Calculated properties

## orthorhombic Cu1 Nb4 [#69]
DFT-PBEsol results
bulk modulus B<sub>0</sub>: 179 GPa

## Rb2Na2SeTe [P4mm]
DFT-PBEsol results
bulk modulus B<sub>0</sub>: 19 GPa

## orthorhombic Cu1 Sr2 [#58]
vdW-DF-C09 results
bulk modulus B<sub>0</sub>: 22 GPa

## tetragonal Ru2 Si1 W1 [#123]
DFT (LDA) results
bulk modulus B<sub>0</sub>: 325 GPa